r²SCAN run on La3Pt5Si (Imma) finished: minimum platinum–silicon bond distance d_min = 2.47 Å, minimum lanthanum–platinum bond distance d_min = 2.97 Å